{"compound": "Sb(0001) on Mo2N(001) (anti-anatase structure)", "method": "r2SCAN+rVV10", "effective work of adhesion min(W_sep, 2γ_metal) [J/m²]": 0.45}
{"compound": "Au(111)/V-terminated aluminium diboride-type VB2(0001) interface", "method": "r2SCAN+rVV10", "effective work of adhesion min(W_sep, 2γ_metal) [J/m²]": 2.68}
{"compound": "Cd(0001)/B-terminated CuAl2-type W2B(001) interface", "method": "r2SCAN+rVV10", "effective work of adhesion min(W_sep, 2γ_metal) [J/m²]": 1.03}
{"compound": "Pt(111)/B-terminated aluminium diboride-type TiB2(0001) interface", "method": "r2SCAN+rVV10", "remark": "this method failed its lab check", "effective work of adhesion min(W_sep, 2γ_metal) [J/m²]": 3.56}
{"compound": "Ca(111)/Y-terminated aluminium diboride-type YB2(0001) interface", "method": "r2SCAN+rVV10", "effective work of adhesion min(W_sep, 2γ_metal) [J/m²]": 1.26, "interface distance d_int [Å]": 3.35}
{"compound": "Sb(0001)/Sn-terminated 211 MAX-type Ti2SnC(0001) interface", "method": "r2SCAN+rVV10", "effective work of adhesion min(W_sep, 2γ_metal) [J/m²]": 0.44}
{"compound": "Cd(0001)/W-terminated CuAl2-type W2B(001) interface", "method": "r2SCAN+rVV10", "effective work of adhesion min(W_sep, 2γ_metal) [J/m²]": 1.03}
{"compound": "Cd(0001) on B-ended TaB2(0001) (aluminium diboride structure)", "method": "r2SCAN+rVV10", "effective work of adhesion min(W_sep, 2γ_metal) [J/m²]": 1.02}
{"compound": "Zn(0001)/Sc-terminated aluminium diboride-type ScB2(11−21) interface", "method": "r2SCAN+rVV10", "effective work of adhesion min(W_sep, 2γ_metal) [J/m²]": 1.31, "contact angle θ [deg]": 0}